Computed values

YbRu2P2 (ytterbium ruthenium phosphide) (space group I4/mmm) was studied in r2SCAN, where its ρ_ph(300 K) along the best-conducting direction (r2SCAN) equals 8.26 uOhm cm.